DFT results

tetragonal BaNiS2 [P4/nmm]
functional: vdW-DF-cx
N(E) within ~0.2 eV of EF: 0.460 states/eV per atom

rhombohedral ScGa2AlO6 [R3]
functional: PBE
electron band mass: 0.36 m0

Pt2Sn3 [P63/mmc], (0001) surface, 19.5 Å film
functional: PBEsol
nearest-neighbor distance averaged over all atoms: 2.719 Å
distance between the top and bottom atomic planes of the slab: 17.58 Å
minimum interatomic distance: 2.678 Å

hexagonal WSiC2 [P63mc]
functional: PBE
lowest Γ-point phonon frequency excluding acoustic modes (imaginary reported as negative): 51.72 cm^-1

hcp Zr
functional: PBE
N(E) within ~0.4 eV of EF: 1.121 states/eV per atom

MoSTe [R3m], sheet, 1 layer
functional: LDA
remark: doubtful
ionization energy: 4.68 eV

tetragonal HfZrGe2O8 [I-4], Al_{Ge} (site 2 of 2), 1/4 substitution
functional: WC
remark: doubtful: it includes the strain energy of another functional's geometry
substitutional energy: -1.61 eV

δ-TiH2 [Fm-3m], (110) surface, 10.8 Å film
functional: AM05
work function Φ: 2.71 eV